When ScWB4 in Immm is calculated with DFT-r2SCAN, the interband ε2 (3 eV) is 12 and the interband ε2 (5 eV) is 8.5.
When AuRbH2 in I4/mcm is calculated with r2SCAN + SOC, the valence spin splitting is 0.00 meV, the valence spin splitting coefficient α is 0.00 eV Å, the conduction spin splitting is 0.00 meV and the conduction spin splitting coefficient α is 0.00 eV Å.
When FeTmO3 in P6_3cm is calculated with r2SCAN+U, the field gradient Vzz (Fe) is -10.7 ×10²¹ V/m² and the field gradient's asymmetry (Fe) is 0.19.
When AuAg2RbS2 in C2/m is calculated with r2SCAN+rVV10, the electron effective mass is 0.47 electron masses.
We ran DFT-HSE06 on GaPd3Sb in P2_1/m and found that its calculated band gap is 0.00 eV.
When FeTa5 in C2/m is calculated with DFT-r2SCAN, the formation energy is 0.02 eV per atom.
When AuGd2 in Pnma is calculated with DFT-r2SCAN, the elastic constant (C44) is 28.2 GPa, the elastic constant (C55) is 11.7 GPa and the elastic constant (C66) is 29.4 GPa.
When PtCo7 in Fm-3m is calculated with DFT-r2SCAN, the reflectance (450 nm) is 61 %, the reflectance (550 nm) is 62 %, the reflectance (633 nm) is 63 % and the reflectance (650 nm) is 64 %.
We ran DFT-HSE06 on C12H15ClN2OS in P-1 and found that its calculated band gap is 4.91 eV.
When CoRb4H6 in Im-3m is calculated with DFT-r2SCAN, the electrons per atom (filled shells, Rb 4p) is 6.0, the band centre from the Fermi level (filled shells, Rb 4p) is -13.30 eV, the electrons per atom (filled shells, Co 3d) is 7.9, the band centre from the Fermi level (filled shells, Co 3d) is -2.10 eV, the electrons per atom (filled shells, H 1s) is 1.4 and the band centre from the Fermi level (filled shells, H 1s) is -3.90 eV.
We ran r2SCAN shifted to the HSE06 gap + SOC on MoW2Te4Se2 in P3m1 and found that its refractive index at long wavelengths is 3.72, its electronic permittivity is 13.8, its refractive index at 589 nm is 4.24, its birefringence at long wavelengths is 0.828, its birefringence at 589 nm is 0.986 and its onset of direct absorption at 1 per μm is 1.21 eV.
We ran DFT-r2SCAN on Sn2In9Ba3 in Immm and found that its mean Bader basin volume (Ba) is 29.1 Å³, its mean Bader basin volume (In) is 30.2 Å³ and its mean Bader basin volume (Sn) is 33.2 Å³.
When Zn2AgPdSc4 in R-3m is calculated with DFT-r2SCAN, the width of hyperbolic range is 0.00 eV and the mean interband ε2 from 800 to 2500 nm is 14.
When Rb2O2H2SeCl4 in Cmc2_1 is calculated with DFT-r2SCAN, the electrons per atom (filled shells, Se 4p) is 2.3, the band centre from the valence band top (filled shells, Se 4p) is -4.75 eV, the electrons per atom (filled shells, Cl 3p) is 5.5 and the band centre from the valence band top (filled shells, Cl 3p) is -1.26 eV.
When La4GeBiS2 in P2/m is calculated with r2SCAN+rVV10, the states at Fermi level with spin-orbit coupling is 0.32 per eV per atom.
When MgGeN2 in Cm is calculated with r2SCAN shifted to the HSE06 gap, the onset of direct absorption at 1 per μm is 3.40 eV, the calculated onset above band gap is 0.64 eV, the onset of direct absorption at 10 per μm is 4.42 eV, the direct absorption at 589 nm is 0.00 per μm and the efficiency of an ideal solar cell 0.5 μm thick by direct absorption is 3.7 %.